First-principles data

compound  functional  remark  result
fragmentation of adsorbed CHCHCHCCH into CHCHCH and CHC adspecies on Si-terminated NiSi2(111)  optB88-vdW//rev-vdW-DF2  the same calculation in rev-vdW-DF2 missed its lab check  Ea from the adsorbed reactant 1.21 eV
gas-phase dissociative electron attachment e⁻ + Al(iPr)Cl → AlCl⁻ + iPr  ωB97M-V//ωB97X-D3(BJ)  not checked against measurements  reaction threshold energy from thermochemistry at 0 K 0.90 eV